Simulation summary

formula; symmetry; case; functional; remark; mean size of an atom's magnetic moment [μB]; largest size of an atom's magnetic moment [μB]
Co2Si; Pnma, orthorhombic; randomly distributed substitutional Co on Si sites, defect concentration 36% on the Si sublattice, 12.0 per 100 sites overall, FM starting configuration; DFT (PBEsol); any ferromagnetism of this host is weak, and may not be real; 0.81; 1.76
Ni3Al; Pm-3m; randomly placed interstitial O atoms, 2.9 per 100 lattice sites, begun with parallel moments; r2SCAN on PBEsol geometries; "any ferromagnetism of this host is weak, and may not be real; this functional tends to overestimate metals' moments"; 0.25; 0.60
AlCo; Pm-3m, cubic; randomly distributed O interstitials, defect-to-lattice-site ratio 2.8:100, initial spin moments aligned parallel; DFT (PBEsol); the interstitials may not be on their most stable site; 0.00; 0.15
Al; Fm-3m, cubic; randomly distributed substitutional Co on Al sites, defect-to-lattice-site ratio 12.0:100, initial spin moments aligned parallel; r2SCAN on PBEsol geometries; this functional tends to overestimate metals' moments; 0.03; 0.78